Calculated properties

ordered GaSe0.5S0.5 (#156), neutral selenium-on-sulfur antisite defect (Se_S) (site 2 of 4), 48-atom cell, μ_i = μ_i(pure element) / DFT-LDA (remark: doubtful: it includes the strain energy of another functional's geometry) / formation energy 0.3 eV
TaMoSe4 (P-6m2), neutral Se-on-Mo antisite, 24-atom cell, from the pure elements / r2SCAN meta-GGA (remark: doubtful: it includes the strain energy of another functional's geometry) / formation energy 5.1 eV
WMoS2Te2 (#156), neutral tungsten vacancy (V_W), 24-atom cell, μ_i = μ_i(pure element) / DFT (PBE) (remark: doubtful: it includes the strain energy of another functional's geometry) / formation energy 3.0 eV
BiSbSeTe2 (P1), neutral Sb-on-Bi antisite (next to 4 Se and 2 Te), 30-atom cell, from the pure elements / SevenNet-l3i5+D3(BJ) (machine-learned potential) / formation energy 0.3 eV